Simulation summary

Formula; Space group; Case; Method; Remark; Result
α-Si3N4; P31c; B on N's site, on the 2a site with 3 Si neighbours at a mean 1.73 Å, with the pure elements as reservoirs; hybrid DFT (HSE06); not checked against measurements; "defect formation enthalpy with the Fermi energy at midgap 3.83 eV; equilibrium charge state for a mid-gap Fermi level 0.00 e; energy of formation for net charge +1 with the electron chemical potential at the VBM 3.30 eV; energy of formation for net charge 0 with the electron chemical potential at the VBM 3.83 eV; energy of formation for net charge -1 with the electron chemical potential at the VBM 7.85 eV; energy of formation for net charge -2 with the electron chemical potential at the VBM 12.69 eV"
InN; -; H interstitial (H_{i}), with the pure elements as reservoirs; hybrid DFT (HSE06); "an unsure finite-size correction; not checked against measurements"; "defect formation enthalpy with the Fermi energy at midgap -0.55 eV; equilibrium charge state for a mid-gap Fermi level 1 e; energy of formation for net charge +1 with the electron chemical potential at the VBM -0.89 eV"
AlSb; -; Ge on the Sb site (Ge_{Sb}), with the pure elements as reservoirs; hybrid DFT (HSE06); not checked against measurements; "defect formation enthalpy with the Fermi energy at midgap 0.56 eV; equilibrium charge state for a mid-gap Fermi level -1 e; energy of formation for net charge -1 with the electron chemical potential at the VBM 1.44 eV"
wurtzite CdS; P63mc; interstitial Cu, with the pure elements as reservoirs; rev-vdW-DF2 with HSE06 band edges; "a lower state may be missing; not checked against measurements"; "defect formation enthalpy with the Fermi energy at midgap 0.72 eV; equilibrium charge state for a mid-gap Fermi level 1 e"